## ordered Mg0.25Cd0.75S [P-4m2]
HSE06 results
volume: 24.8 Å³/atom

## ordered Co3Si0.5Ge1.5 [Cm], under uniaxial strain of -2.4% in the [001] direction
r2SCAN results
lattice constant a: 11.65 Å
lattice constant b: 3.854 Å
lattice constant c: 6.469 Å
density: 8.250 g/cm³
mean distance to the nearest neighbour: 2.275 Å
shortest distance from Si to its first shell of neighbours: 2.224 Å

## Mg3 Rh4 Ti1 [P4/mmm], under uniaxial strain of +3.6% in the [001] direction
r2SCAN results
remark: doubtful
energy relative to the unstrained cell: 7.661 meV/atom

## Cr1 Sn2 [P6_222], (0001) biaxial strain, ε = +1.5%
PBEsol results
strain normal to the (0001) plane: -0.722 %

## chromium titanium aluminium carbide [P6_3/mmc], +3.38% shear, axes [11-20] and [0001]
PBEsol results
net magnetic moment: 0.25 μB/atom

## Hg3 S1 Se2 Te1 Zn1 [Amm2]
LDA results
volume: 26.7 Å³/atom

## CaBi4O6Br2 [I4/mmm]
HSE06+D3(BJ) results
shear modulus (Hill average): 38.21 GPa
Young's modulus (Hill average): 93.87 GPa
elastic constant C11: 149.8 GPa
elastic constant C12: 88.28 GPa
elastic constant C13: 28.56 GPa
elastic constant C33: 47.69 GPa

## Ag2 K2 Se4 Ti1 [C222]
TASK results
hole mass (harmonic mean over directions): 0.735 m_e
median energy of the optical transitions: 5.842 eV